With PBEsol, we obtain for trigonal Al3Pd2Co in P-3m1 a polycrystalline longitudinal sound velocity of 5.691 km s⁻¹, a transverse sound velocity vt of the polycrystalline aggregate of 2.541 km s⁻¹ and a Debye temperature from elastic constants of 360.9 K.

Calculations on tetragonal B4P2BiSb in P-4m2 with AM05 yield a minimum optical phonon frequency ω_min at the Γ point (imaginary modes negative) of 87.67 cm⁻¹.

With vdW-DF2, we obtain for tetragonal Na2RbCsS2 in P4mm a Debye temperature from elastic constants of 199.6 K.

With PET-OMAD-S (machine-learned potential), we obtain for orthorhombic magnesium molybdate (MgMoO4) in Cmcm a minimum optical phonon frequency ω_min at the Γ point (imaginary modes negative) of 101.0 cm⁻¹, an average lattice thermal conductivity at 300 K of 7.666 W/mK and an average lattice thermal conductivity of the isotopically pure crystal at 300 K of 7.854 W/mK.

With HSEsol, we obtain for orthorhombic Ru2TiZrN4 in Pmmm a maximum site-projected spin moment of 0.243 μ_B.

With HSE06, we obtain for trigonal CdKSbCl6 in P312 a bulk modulus B0 of 14 GPa.

With HSE06, we obtain for tetragonal Pb5SnC2 in I-4 a formation energy of 1.0 eV atom⁻¹.

Calculations on cubic VRbCl6 in F-43m with PBEsol yield a minimum optical phonon frequency ω_min at the Γ point (imaginary modes negative) of 30.97 cm⁻¹ and a birefringence n∥ − n⊥ relative to the optic axis of 0.000.